When AgInSb (silver indium antimonide) [#160] is calculated with RPA@r2SCAN, the E<sub>f</sub> is 0.14 eV per atom.
We ran MACE-MPA-0 (machine-learned potential) on CsAuO (cesium gold oxide) [#63] (remark: doubtful: it relaxed to a cell whose proportions differ from the given one's by over 8%) and found that its E<sub>f</sub> is -0.90 eV per atom.
When Y<sub>3</sub>Ni<sub>2</sub>Cu<sub>3</sub> intermetallic [#189] is calculated with MACE-MPA-0 (machine-learned potential), the E<sub>f</sub> is -0.29 eV per atom.
When Hg8Se3Te5 [P3m1] is calculated with SevenNet-0 (machine-learned potential), the E<sub>f</sub> is -0.19 eV per atom.
We ran SCAN on Ba<sub>2</sub>IrN<sub>6</sub> (barium iridium nitride) [#225] (remark: doubtful: it includes the strain energy of another functional's geometry) and found that its E<sub>f</sub> is 1.09 eV per atom.
When Re<sub>3</sub>S<sub>5</sub>Se [#156] is calculated with rev-vdW-DF2 (remark: doubtful: it relaxed to a cell whose proportions differ from the given one's by over 8%), the E<sub>f</sub> is -0.34 eV per atom.
We ran vdW-DF-cx on Ni<sub>3</sub>Tl<sub>2</sub>Se<sub>2</sub> (nickel thallium selenide) [#166] (remark: doubtful: it includes the strain energy of another functional's geometry) and found that its E<sub>f</sub> is -0.12 eV per atom.
We ran r2SCAN on Co<sub>4</sub>PdSi<sub>5</sub> (cobalt palladium silicide) [#83] (remark: doubtful: it includes the strain energy of another functional's geometry) and found that its E<sub>f</sub> is -0.27 eV per atom.
When Sc<sub>4</sub>Ag<sub>2</sub>PdAl intermetallic [#166] is calculated with SevenNet-0 (machine-learned potential), the E<sub>f</sub> is -0.52 eV per atom.
When cubic ZrCuF<sub>6</sub> is calculated with LDA (remark: doubtful: it includes the strain energy of another functional's geometry), the E<sub>f</sub> is -3.04 eV per atom.
We ran PBEsol on Li<sub>4</sub>MnVP<sub>3</sub>O<sub>12</sub> [#1] and found that its E<sub>f</sub> is -2.26 eV per atom.
We ran r2SCAN on Ca<sub>2</sub>CdO<sub>3</sub> (calcium cadmium oxide) [#164] and found that its E<sub>f</sub> is -2.60 eV per atom.
When Au<sub>4</sub>Sn<sub>2</sub>BiSb (gold tin bismuth antimonide) [#66] is calculated with LDA (remark: doubtful: it includes the strain energy of another functional's geometry), the E<sub>f</sub> is 0.05 eV per atom.
When Eu4Sb2O [I4/mmm] is calculated with PBEsol, the E<sub>f</sub> is -1.67 eV per atom.
When Ta<sub>2</sub>VW<sub>3</sub> intermetallic [#123] is calculated with PBEsol, the E<sub>f</sub> is -0.07 eV per atom.
When barium zinc tungstate [#166] is calculated with HSE06, the E<sub>f</sub> is -2.50 eV per atom.